DFT results

When isolated Fe atom on free-standing monolayer octahedral (1T) PtSe$_2$ with one Pt site vacant is calculated with HSE06+rVV10 on r2SCAN+rVV10 geometries (remark: the same calculation in r2SCAN+rVV10 missed its lab check; may not be converged; the atom pulls one of the sheet's from its place; a much deeper state that heals the lattice may be missing), the E$_{sheet}$ + E$_{free}$ atom − E$_{sheet}$+atom at the most stable site is 6.85 eV and the energy of the lowest-energy site referenced to the adatom on the pristine sheet is -5.36 eV. When a pair of neutral As and Xe atoms in vacuum (most stable electronic state found) is calculated with scalar-relativistic r2SCAN, the E(next) − E(lowest) for the electron configurations found at R = 0.3 Å is 0.96 eV, the E(next) − E(lowest) for the electron configurations found at R = 0.35 Å is 0.36 eV, the E(next) − E(lowest) for the electron configurations found at R = 0.4 Å is 0.86 eV, the E(next) − E(lowest) for the electron configurations found at R = 0.45 Å is 0.97 eV, the E(next) − E(lowest) for the electron configurations found at R = 0.5 Å is 0.21 eV and the E(next) − E(lowest) for the electron configurations found at R = 0.6 Å is 0.52 eV. We ran HSE06-D3(BJ)//r2SCAN+rVV10 on the reaction O-H* + Ru(tmm)(CO)3 → O-Ru(CO)3(tmm·H)* (Ru(tmm)(CO)3 = tricarbonyl(trimethylenemethane)ruthenium) at a full inhibitor layer of butanethiol (bound by BuSH + OH* → C4H9S* + H2O; 3.0 per nm²) on hydroxylated m-ZrO$_2$($\bar{1}$11), bridging OH coverage 4.5 nm⁻² (simulation cell cross-section 1.33 nm²) (remark: not checked against measurements; other bonds change too) and found that its ΔE$_r$ for forming the adsorbed products from the non-interacting reactants is 0.04 eV. When the reactant complex of the gas-phase reaction Al(CH3CH(CH3)O)(CH3)2 + Si(OCH3)(OSiH3)3 → Al(CH3O)(CH3)2 + Si(OSiH3)3(OCH(CH3)2) (singlet; second reactant: a molecular model of a methoxy group; surface modeled: silica) is calculated with ωB97X-D3(BJ), the molar entropy at 298 K and 1 bar referenced to the isolated reactants is -261.1 J/(mol K) and the sum of Hirshfeld atomic charges Σq over the fragment from reactant 1 is -0.18 e. When the formation of [Mg(NH$_3$)(H$_2$O)$_5$]²⁺ from [Mg(H$_2$O)$_6$]²⁺ and NH$_3$ in aqueous solution with release of H$_2$O is calculated with r2SCAN-D4/SMD//B3LYP-D4 with no outer waters (remark: the same calculation in ωB97M-V/SMD missed its lab check; the method's mean absolute error on like measurements is 8.8 log units), the log10 of the stability constant at 25 °C is 1.8. When gaseous YO(OH) (name: hydroxooxoyttrium) is calculated with ωB97M-V//ωB97X-D3(BJ), the energy change of the cation on relaxation from the neutral geometry is -0.61 eV and the energy change of the anion on relaxation from the neutral geometry is -0.06 eV. When an O atom (bonded to 3 In and 1 Zn; 2.68 Å from the defect) at an O vacancy holding two H (charge 0; as two H on metals; the missing O was bonded to 4 In and 1 Zn; nearest metals Zn at 1.7 Å, In at 2.4 Å, In at 2.6 Å, In at 2.7 Å and In at 2.7 Å) in amorphous oxide of In and Zn in the atomic ratio 5:1 is calculated with LAK on r2SCAN geometries (remark: such values missed their lab check; a learned potential made the glass), the ¹⁷O C_Q is 1.70 MHz. We ran ωB97M-V//r2SCAN+rVV10 on HfCl4 adsorbed on a free monolayer of WS2 (coverage 0.72 per nm², intact) (remark: not checked against measurements) and found that its E$_{ads}$ (negative for stable adsorption) is -0.54 eV. We ran DFT (r2SCAN) on Ge (Fd-3m) doped with 1.85 at.% substitutional Bi (8.1×10²⁰ cm⁻³) (periodic neutral impurities, r2SCAN lattice of the undoped host, spin-orbit coupling neglected, conduction band minimum taken at the L point) (remark: not checked against measurements; the sampled k-points may miss some valleys) and found that its Fermi energy measured from the bottom of the conduction band in the dopant-free host with as many added electrons and a uniform neutralizing background is 0.432 eV. When SiCl* → Cl* + Si* on Mo(110) is calculated with harmonic transition-state theory on r2SCAN+rVV10//rev-vdW-DF2 (remark: the same calculation in rev-vdW-DF2 missed its lab check on barriers; the saddle is mainly another motion than the bond's breaking), the 200 °C forward rate constant, log10(k/s⁻¹) is 7.8, the 300 °C forward rate constant, log10(k/s⁻¹) is 8.6, the 400 °C forward rate constant, log10(k/s⁻¹) is 9.1 and the base-10 logarithm of the per-site reverse rate constant in s⁻¹ at 300 °C and unit coverages is 1.3. We ran DFT (r2SCAN) on vacancy-assisted W migration in NiSi (Pnma, No. 62) (substitutional on the Ni site, paired with a Ni vacancy, b < a < c setting, chemical potentials limited by the elemental phases or spontaneous vacancy formation, competing compounds neglected) (remark: this method missed its lab check; diffusion in real samples may be far faster) and found that its diffusion activation energy at the equilibrium vacancy concentration under Ni-rich conditions is 4.17 eV and its diffusion activation energy at the equilibrium vacancy concentration under Si-rich conditions is 3.22 eV. When the etch step *AlCl + *OH + HCl(g) → *AlCl-Cl + H2O(g) (HCl turning OH into H2O) on chlorinated α-Al2O3(0001), with 5.1 terminal Cl and 5.1 bridging OH per nm² (1.37 nm^2 surface supercell) is calculated with RPBE//r2SCAN+rVV10 (remark: not checked against measurements; the product is barely a minimum), the reverse barrier from the adsorbed products is 0.01 eV. We ran DFT (r2SCAN) on interstitial hydrogen in amorphous indium gallium zinc oxide (In:Ga:Zn = 3:1:2) (0 charge state, H–Zn bond lengths 1.68 Å and 1.79 Å, shortest H···O distance 2.58 Å) (remark: a learned potential made the glass) and found that its QTAIM charge of H is -0.31 e. We ran DFT (r2SCAN) on interstitial H near the interface of pseudomorphic Al0.5Ga0.5N on GaN(0001) (5.3 Å into the GaN from interface 1, the Ga face, (0001), of GaN against Al0.5Ga0.5N, bonded to 1 N at charge +1, bonded to 3 Ga at charge -1) (remark: one site in one model; the same calculation in HSE06 missed its lab check) and found that its effective correlation energy U_eff at charge state 0 is -1.59 eV. We ran ωB97X-D3(BJ) on gaseous IrH2⁻ (singlet, anion of: iridium dihydride) (remark: a ground state's spin is unsure) and found that its center–ligand internuclear distance R(Ir–H) is 1.553 Å and its angle subtended at Ir by two H atoms is 92 °. When gas-phase CH$_3$OH oxidative addition to the (acac)Ir fragment giving (acac)IrH(CH$_3$O) (acac: acetylacetonate) is calculated with PBE0-D3(BJ)//ωB97X-D3(BJ) (remark: the same calculation in ωB97M-V missed its lab check on activation energies), the singlet TS enthalpy relative to isolated reactants (T = 298 K) is -71.4 kJ/mol.